Calculated properties

We ran r²SCAN on β-NiAl and found that its dimensionless electron–phonon coupling (EPC) strength λ is 0.27, its relative contribution of the three lowest phonon branches to λ is 82 %, its superconducting Tc is 0.00 K, its Tc^aniso is 0.00 K, its Sommerfeld constant γ including the electron-phonon factor (1 + λ) is 2.4 mJ/(K² mol of formula units) and its spin-summed density of states at the Fermi energy is 0.39 per eV per atom.
We ran r²SCAN+rVV10 on TlRe3Se4Cl2 (P-1) (at 600 K) and found that its median free path ℓ of the phonons that carry heat is 5.3 nm, its median heat-carrier speed is 1.3 km/s and its median heat-carrier lifetime is 4.3 ps.
We ran r²SCAN + SOC on Cd2TeS (P-4m2) (remark: The undoped crystal's own electrons and holes change the coefficient by 10 μV/K or more up to 10¹⁸ per cm³ at 900 K, and the second set's often at heavier doping and lower temperature too. Those values hang on the gap, and on giving electrons and holes the same relaxation time. r2SCAN usually makes a gap too narrow. HSE06 gives these bands a gap of 1.15 eV) and found that its equilibrium electron-hole pair density of the undoped crystal at 600 K is 6.3e+15 per cm³ and its equilibrium electron-hole pair density of the undoped crystal at 900 K is 1.7e+17 per cm³.
We ran r²SCAN on the hafnium titanium tin oxide HfTiSnO6 (P42nm, No. 102) and found that its √⟨u²⟩ per Cartesian component for Hf at 0 K is 0.029 Å, its √⟨u²⟩ per Cartesian component for Ti at 0 K is 0.039 Å, its √⟨u²⟩ per Cartesian component for Sn at 0 K is 0.030 Å and its √⟨u²⟩ per Cartesian component for O at 0 K is 0.054 Å.
When NaAsS2 (P21/c) is calculated with r²SCAN, the r.m.s. amplitude of vibration of sodium parallel to the a axis at 298 K is 0.171 Å, the root-mean-square displacement of sodium atoms along b at 298 K is 0.160 Å, the square root of the c-axis mean-square displacement (MSD) of Na at 298 K is 0.152 Å, the r.m.s. amplitude of vibration of arsenic parallel to the a axis at 298 K is 0.146 Å, the root-mean-square displacement of arsenic atoms along b at 298 K is 0.126 Å and the square root of the c-axis mean-square displacement (MSD) of As at 298 K is 0.135 Å.
We ran r²SCAN on Pb(OH)I (Pnma, No. 62) and found that its max. phonon frequency is 3724 cm^-1, its highest long-wavelength LO phonon frequency ωLO is 3724 cm^-1, its average phonon frequency is 515 cm^-1, its Debye temperature from the mean lattice vibrational frequency is 988 K, its widest phononic band gap is 3031 cm^-1 and its zero-point vibrational energy is 95.8 meV atom⁻¹.
When electrons in SrCa6O(PO4)4 (R-3m) is calculated with HSE06 + SOC, the S at carrier concentration 1e+18 cm⁻³ and T = 600 K is -511 uV/K, the S at carrier concentration 1e+19 cm⁻³ and T = 600 K is -315 uV/K and the S at carrier concentration 1e+20 cm⁻³ and T = 600 K is -137 uV/K.
When Ca3Si9B36C (R3m, No. 160) (at 600 K) is calculated with r²SCAN, the κ_lat (a axis) is 15 W/(m K), the b-direction phonon thermal conductivity kph is 15 W/(m K) and the lattice thermal conductivity along [001] is 14 W/(m K).
We ran r²SCAN on the zinc hafnium nitride ZnHfN2 (P3m1, No. 156) and found that its position of the strongest Raman peak is 500 cm^-1, its percentage contribution of the strongest mode to the total integrated Raman intensity is 40, its scattering efficiency of the strongest Raman line is 300 ×10⁻⁹ per cm per sr, its Raman efficiency summed over all modes is 740 ×10⁻⁹ per cm per sr and its average ion-clamped dielectric constant is 7.47.
When 1:2 ordered perovskite Ba3MgNb2O9 (at 300 K) is calculated with r²SCAN, the κL along a in a single 100 nm grain is 3.8 W/(m K), the κL ∥ b (within one 100 nm grain) is 3.8 W/(m K) and the single-grain lattice thermal conductivity κl (c axis, 100 nm grain) is 3.3 W/(m K).
We ran r²SCAN on the calcium indium oxide Ca3In2O6 (Pmc21, No. 26) and found that its C11 is 280 GPa, its C12 is 76.3 GPa, its C13 is 77.5 GPa, its C22 is 226 GPa, its C23 is 81.2 GPa and its C33 is 171 GPa.
We ran r²SCAN on Dy3CuSiS7 (P63, No. 173) and found that its √⟨u²⟩ per Cartesian component for Dy at 0 K is 0.035 Å, its √⟨u²⟩ per Cartesian component for Cu at 0 K is 0.048 Å, its √⟨u²⟩ per Cartesian component for Si at 0 K is 0.046 Å and its √⟨u²⟩ per Cartesian component for S at 0 K is 0.050 Å.
When free carriers (electrons) in SrY2Si2S8 (Cc, No. 9) is calculated with HSE06 + SOC, the S at carrier concentration 1e+18 cm⁻³ and T = 300 K is -685 uV/K, the S at carrier concentration 1e+19 cm⁻³ and T = 300 K is -487 uV/K, the S at carrier concentration 1e+20 cm⁻³ and T = 300 K is -289 uV/K and the S at carrier concentration 1e+21 cm⁻³ and T = 300 K is -97 uV/K.
We ran r²SCAN on ScNi4Au (F-43m) and found that its slope of ω(P) for the highest-energy phonon is 4.5 cm-1/GPa, its mode Grüneisen parameter γ of the highest optical phonon is 2.24, its lowest Grüneisen parameter among modes from 50 cm-1 upward is 1.2 and its B0 is 176 GPa.
When the strontium magnesium ruthenium oxide Sr6MgRu2O12 (C2/m, No. 12) is calculated with r²SCAN, the vibrational Helmholtz energy A_vib at 50 K is 56 meV atom⁻¹, the vibrational Helmholtz energy A_vib at 100 K is 54 meV atom⁻¹, the vibrational Helmholtz energy A_vib at 200 K is 43 meV atom⁻¹, the vibrational Helmholtz energy A_vib at 298 K is 23 meV atom⁻¹, the vibrational Helmholtz energy A_vib at 600 K is -76 meV atom⁻¹ and the vibrational Helmholtz energy A_vib at 1000 K is -264 meV atom⁻¹.
When holes in C18H26K2N2O4S4 (P-1) is calculated with HSE06 + SOC (remark: The holes are so heavy that they may hop rather than move in bands, which the calculation assumes), the S at carrier concentration 1e+18 cm⁻³ and T = 600 K is 733 uV/K, the S at carrier concentration 1e+19 cm⁻³ and T = 600 K is 535 uV/K, the S at carrier concentration 1e+20 cm⁻³ and T = 600 K is 336 uV/K and the S at carrier concentration 1e+21 cm⁻³ and T = 600 K is 135 uV/K.
We ran r²SCAN and PBEsol+U on AgCrHfS4 (Cm) and found that its largest ωLO among the polar modes is 360 cm^-1.
We ran PBEsol + SOC on Sc8Te (P-62m) and found that its resistivity at 300 K with current parallel to a is 240 uOhm cm and its c-axis resistivity at 300 K is 45 uOhm cm.
When Ca4As2S (I-42d, No. 122) is calculated with r²SCAN (remark: signs depend on the cell's orientation), the electrooptic constant r63 is -1.19 pm/V and the electrooptic constant r41 is -1.19 pm/V.
When HfSeS (P3m1, No. 156) (at 300 K) is calculated with r²SCAN+rVV10, the phonon frequency at 50% of cumulative κ_lat (grain size 100 nm) is 72 cm^-1 and the phonon frequency at 90% of cumulative κ_lat (grain size 100 nm) is 118 cm^-1.
We ran r²SCAN + SOC on ordered In0.125Ga0.875As (F-43m, No. 216) (remark: The undoped crystal's own electrons and holes change the coefficient by 10 μV/K or more up to 10¹⁸ per cm³ at 900 K, and the second set's often at heavier doping and lower temperature too. Those values hang on the gap, and on giving electrons and holes the same relaxation time. r2SCAN usually makes a gap too narrow. HSE06 gives these bands a gap of 1.00 eV) and found that its undoped electrical conductivity over relaxation time at 600 K is 0.012 ×10¹⁸ per Ω m s and its undoped electrical conductivity over relaxation time at 900 K is 0.14 ×10¹⁸ per Ω m s.
We ran r²SCAN+U on MnPdAsO6 (C2/c, No. 15) (at 600 K) and found that its κL along a in a single 100 nm grain is 6.9 W/(m K), its κL ∥ b (within one 100 nm grain) is 5.4 W/(m K) and its single-grain lattice thermal conductivity κl (c axis, 100 nm grain) is 2.9 W/(m K).
When Zn4MnTe4Se (I-4, No. 82) is calculated with r²SCAN+rVV10 and PBEsol+U, the C16 is 7.7 GPa.
We ran r²SCAN + SOC on free carriers (electrons) in half-Heusler LuNiSb (remark: The undoped crystal's own electrons and holes change the coefficient by 10 μV/K or more up to 10¹⁸ per cm³ at 300 K, up to 10¹⁹ at 600 K and up to 10²⁰ at 900 K, and the second set's often at heavier doping and lower temperature too. Those values, of which some even have their sign reversed, hang on the gap, and on giving electrons and holes the same relaxation time. HSE06 gives these bands a gap of 0.31 eV) and found that its S at carrier concentration 1e+18 cm⁻³ and T = 900 K is 30 uV/K, its S at carrier concentration 1e+19 cm⁻³ and T = 900 K is -11 uV/K, its S at carrier concentration 1e+20 cm⁻³ and T = 900 K is -237 uV/K and its S at carrier concentration 1e+21 cm⁻³ and T = 900 K is -143 uV/K.
When telluronevskite (Bi3TeSe2) (P-3m1) is calculated with r²SCAN+rVV10, the √⟨u²⟩ per Cartesian component for Bi at 298 K is 0.128 Å, the √⟨u²⟩ per Cartesian component for Te at 298 K is 0.111 Å and the √⟨u²⟩ per Cartesian component for Se at 298 K is 0.108 Å.
When the nickel platinum oxide NiPtO4 (Cmmm, No. 65) (at 600 K) is calculated with r²SCAN+U, the κL along a in a single 100 nm grain is 9.4 W/(m K), the κL ∥ b (within one 100 nm grain) is 4.6 W/(m K) and the single-grain lattice thermal conductivity κl (c axis, 100 nm grain) is 28 W/(m K).
We ran HSE06 + SOC on positive charge carriers (holes) in barium magnesium phosphide Ba2MgP2 (Ibam, No. 72) and found that its S at carrier concentration 1e+18 cm⁻³ and T = 900 K is 681 uV/K, its S at carrier concentration 1e+19 cm⁻³ and T = 900 K is 486 uV/K, its S at carrier concentration 1e+20 cm⁻³ and T = 900 K is 297 uV/K and its S at carrier concentration 1e+21 cm⁻³ and T = 900 K is 138 uV/K.
We ran r²SCAN+U on Tutton salt Tl2Ni(SO4)2·6H2O and found that its r.m.s. amplitude of vibration of oxygen parallel to the a axis at 298 K is 0.169 Å, its root-mean-square displacement of oxygen atoms along b at 298 K is 0.161 Å and its square root of the c-axis mean-square displacement (MSD) of O at 298 K is 0.166 Å.
When the calcium bismuth aluminum oxide Ca2BiAlO6 (P21/c, No. 14) is calculated with HSE, the high-frequency dielectric constant is 4.06, the n is 2.02, the double refraction is 0.013, the sub-bandgap reflectance is 0.113 and the high-frequency polarizability α∞ is 14.1 Å³ per formula unit.
When BiNiO3 (P-1) is calculated with r²SCAN+U, the avg. on-site spring constant k of Bi is 273 N/m, the avg. on-site spring constant k of Ni is 196 N/m and the avg. on-site spring constant k of O is 160 N/m.
When CaCO3-IIIb (P-1) is calculated with r²SCAN, the avg. on-site spring constant k of Ca is 125 N/m, the avg. on-site spring constant k of C is 907 N/m and the avg. on-site spring constant k of O is 392 N/m.
When the hafnium titanium palladium arsenide HfTi2Pd4As4 (Pm, No. 6) is calculated with r²SCAN + SOC (remark: The undoped crystal's own electrons and holes change the coefficient by 10 μV/K or more up to 10²⁰ per cm³ at 300 K, up to 10²¹ at 600 K and up to 10²¹ at 900 K, and the second set's often at heavier doping and lower temperature too. Those values, of which some even have their sign reversed, hang on the overlap, and on giving electrons and holes the same relaxation time. r2SCAN can close a real gap. HSE06 gives these bands no gap), the relaxation-time-normalized electrical conductivity of the undoped crystal along its most conductive axis at 300 K is 20 ×10¹⁸ per Ω m s, the relaxation-time-normalized electrical conductivity of the undoped crystal along its most conductive axis at 600 K is 24 ×10¹⁸ per Ω m s, the relaxation-time-normalized electrical conductivity of the undoped crystal along its most conductive axis at 900 K is 30 ×10¹⁸ per Ω m s, the intrinsic conductivity per relaxation time σ/τ at 300 K along the second most conductive axis is 15 ×10¹⁸ per Ω m s, the intrinsic conductivity per relaxation time σ/τ at 600 K along the second most conductive axis is 20 ×10¹⁸ per Ω m s and the intrinsic conductivity per relaxation time σ/τ at 900 K along the second most conductive axis is 25 ×10¹⁸ per Ω m s.